| Crystal | Space group | Functional | Result |
|---|---|---|---|
| ruthenium(IV) oxide | No. 60 | r²SCAN | shear modulus 99 GPa; Young's modulus 262 GPa |
| Sr₂Ge₂Si | No. 92 | r²SCAN | energy of formation -0.61 eV per atom |